HSE06 predicts that an O vacancy near the interface of monoclinic HfO2(001) on amorphous SiO2 (2.5 Å into the monoclinic HfO2 from interface 1, at a site bonded to 4 Hf) (remark: one site in one model; this method missed its lab check) has an isotropic Hf-177 hyperfine coupling of the atom with the most spin (charge state +1) of 241.3 MHz.